DFT results

Crystal	Space group	Functional	Remark	Result
LaMnSi	P4/nmm	r²SCAN	-	volume 22.2 Å³ per atom
LaPdAg	Pnma	r²SCAN	-	average Bader volume per La atom 22.3 Å3; average Bader volume per Pd atom 23.9 Å3; average Bader volume per Ag atom 21.9 Å3
Ir₃Zn₇	C2/m	r²SCAN	-	density of states at the Fermi level with spin-orbit coupling 0.27 per eV per atom; cohesive energy including spin-orbit coupling 3.18 eV atom⁻¹
Cs₄Bi₂O₅	Cm	r2SCAN+rVV10	-	volume 27.1 Å³ per atom
RbK₂ScV₂O₈	P3̄m1	r²SCAN	-	m* of holes parallel to the (001) plane 3.0 m_e; hole effective mass along c 3.1 m_e
NiAl₂S₄	Imma	r²SCAN	-	average net Bader charge per Ni atom 0.87 e; average net Bader charge per Al atom 2.37 e; average net Bader charge per S atom -1.40 e
In₃SnS₆	P2₁/m	r2SCAN+rVV10	elastically unstable	D_calc 5.04 g/cm^3
NdFe₄B₄	P4₂/n	r²SCAN	4f moments left out	log-log slope of magnetic moment versus volume 2.39; K 159 GPa